Computed values

## melt-quenched amorphous Si–O (33.3 at.% Si and 66.7 at.% O), tellurium on the silicon site, mean over sites
DFT-HSE06 results
remark: this method missed its lab check; a learned potential made the glass; HSE06 spreads holes too much in silica
vertical level above valence band (charge +2 to +1): 2.75 eV
vertical level below conduction band (charge +2 to +1): 4.74 eV
vertical level above valence band (charge +1 to 0): 2.58 eV
vertical level below conduction band (charge +1 to 0): 4.91 eV
vertical level above valence band (charge 0 to +1): 0.09 eV
vertical level below conduction band (charge 0 to +1): 7.41 eV

## amorphous Si2N2O, interstitial Ca, mean over sites
DFT-HSE06 results
remark: this method missed its lab check in oxides; a learned potential made the glass; only 3 of 6 sites gave a value
vertical level above valence band (charge +1 to +2): 1.38 eV
vertical level below conduction band (charge +1 to +2): 3.31 eV
vertical level above valence band (charge 0 to +1): 1.33 eV
vertical level below conduction band (charge 0 to +1): 3.37 eV